DFT results

When a molybdenum interstitial in Al-Mo compound Al₈Mo₃ (C2/m) (cell with β = 101°) is calculated with RPBE (remark: not checked against measurements; its lowest form is Mo on Al's site plus Al interstitial), the effective E_f of the defect in stoichiometric material at 300 °C is 4.99 eV and the association energy for Mo on Al's site and Al interstitial (energy cost of separating the pair) is 0.15 eV. We ran DD-r²SCAN on substitutional osmium on the titanium site in rutile (TiO₂) (net spin 3 μB at charge +1 and 2 μB at charge 0) (remark: depends on the cell's size) and found that its ΔQ (+1/0) is 2.02 amu^½ Å and its peak atomic displacement for the +1/0 charge-state pair is 0.12 Å. When a bilayer of SnSSe (Se-Sn-S from the bottom) on SnS2 in AbC CaB stacking (sites lettered from the bottom, anions in capitals, strained to a common lattice) is calculated with rev-vdW-DF2 (remark: not checked against measurements; sensitive to the choice of valence shells), the ΔE relative to AbC AbC stacking is 84.68 meV per unit cell and the perpendicular distance between facing atomic planes of neighbouring layers is 3.724 Å. We ran DFT-LDA on polar orthorhombic (Pca21) HfO₂ with La on 6.25% of the cation sites and H on 3.12% of the anion sites (stress-free, one quasi-random Hf30La2O62H2 cell, uniform polarization reversal with oxygen crossing the cation planes, through Pbcm) (remark: the same calculation in r2SCAN+rVV10 missed its lab check; real films switch at far lower fields) and found that its intrinsic coercive field from max. dE/dP along the path, forward switching is 18.5 MV/cm and its intrinsic switching field from the maximum slope of the energy path, backward is 18.5 MV/cm.